Simulation summary

rev-vdW-DF2 predicts that the Y_W-V_S defect pair in a free-standing 2H-WS₂ monolayer (remark: not checked against measurements) has a binding energy (> 0 is attractive) for neutral pair from neutral constituents of 0.57 eV. DFT-PBEsol gives Al-Mo divacancy in Al8Mo3 in C2/m (cell with β = 101°) (remark: not checked against measurements) a binding energy (> 0 is attractive) for Al vacancy and Mo vacancy of 0.79 eV.